Calculated properties

We ran AM05 on cubic Al4 Cr1 (Im-3m, no. 229) (remark: doubtful: the gap is so narrow that the bands may be crossed or inverted) and found that its calculated Eg^dir is 0.217 eV.